DFT results

| formula | case | method | remark | result |
|---|---|---|---|---|
| amorphous gallium zinc oxide with an atomic Ga:Zn ratio of 2:1 | Ga atom (bonded to 4 O; 2.45 Å from the defect) at an O vacancy (charge +2; the missing O was bonded to 2 Ga and 2 Zn; nearest metals Ga at 2.2 Å, Zn at 2.4 Å, Ga at 2.4 Å, Zn at 2.7 Å and Zn at 2.8 Å) | LAK on r2SCAN geometries | such values missed their lab check; a learned potential made the glass; the sign means little, as η is near 1 | ⁷¹Ga C_Q -36.0 MHz |
| amorphous Ga-Zn oxide (Ga:Zn = 5:1) | Ga atom (bonded to 5 O; 3.61 Å from the defect) at an O vacancy (charge +2; the missing O was bonded to 2 Ga and 2 Zn; nearest metals Ga at 2.2 Å, Ga at 2.4 Å, Zn at 2.5 Å, Zn at 2.8 Å and Ga at 3.4 Å) | r2SCAN | such values missed their lab check; a learned potential made the glass | ⁷¹Ga C_Q 18.5 MHz; electric field gradient asymmetry parameter 0.68 |
| amorphous Ga2O3 | Ga atom (bonded to 5 O; to 6 O without the defect; 3.78 Å from the defect) at an O vacancy (charge 0; the missing O was bonded to 4 Ga; nearest metals Ga at 2.0 Å, Ga at 2.1 Å, Ga at 2.3 Å, Ga at 2.3 Å and Ga at 3.1 Å) | LAK on r2SCAN geometries | such values missed their lab check; a learned potential made the glass | ⁷¹Ga C_Q -8.6 MHz |
| amorphous gallium zinc oxide with an atomic Ga:Zn ratio of 1:1 | Ga atom (bonded to 5 O at 1.85 to 2.02 Å), defect-free, quenched sample 6 | r2SCAN with semicore states | such values missed their lab check; a learned potential made the glass | ⁷¹Ga C_Q -2.6 MHz |